Formula, System, Method, Remark, Lower bound of log10 of the TiSi2(001)-to-SiOCH uptake-rate ratio at 250 °C, Lower bound of log10 of the TiSi2(001)-to-SiOCH uptake-rate ratio at 350 °C, "log10 of the TiSi2(001)/SiOCH uptake rate ratio, upper limit, at 250 °C", "log10 of the TiSi2(001)/SiOCH uptake rate ratio, upper limit, at 350 °C"
"bare C54-TiSi2(001) versus methylated amorphous SiO2 (a model of SiOCH), with 2.8 Si-CH3 and 1.4 OH per nm²", "initial uptake of tricarbonyl(trimethylenemethane)ruthenium after the inhibitor bis(dimethylamino)dimethylsilane (100 Pa; a layer with a one-molecule gap in each cell wherever it stays, which leaves SiOCH with none), precursor pressure of 10 Pa", transition-state theory on optB88-vdW//r2SCAN+rVV10 (no better than guessing on published processes), "r2SCAN+rVV10 missed its lab check on sticking probabilities; first steps on ideal surfaces, not a film's selectivity; one patch of a glass that a learned potential made; the limits are for a further step that takes 1 s or no time; the slab has a lower form; the slab may have a lower form; this approach missed its lab check on selectivity; uptake on SiOCH may be too low; uptake on TiSi2(001) may be too high", 7.5, 7.0, 9.1, 10.5